Computed values

c-boron nitride, (C<sub>B</sub>–Mg<sub>B</sub>) defect complex, charge -1, spin 1/2, about C1 symmetry by r2SCAN on HSE06 geometries (remark: this charge is never the stable one) => net spin on all the B atoms 0.19 electrons, net spin on all the C atoms 0.56 electrons, net spin on all the Mg atoms 0.01 electrons, net spin on all the N atoms 0.25 electrons
3C-silicon carbide in F-43m, (B<sub>C</sub>–N<sub>C</sub>) defect complex, 3C polytype, charge +1, spin 1/2, about Cs symmetry by DD-PBE0 on HSE06 geometries => net spin on all the B atoms 0.30 electrons, net spin on all the C atoms 0.50 electrons, net spin on all the N atoms 0.00 electrons, net spin on all the Si atoms 0.20 electrons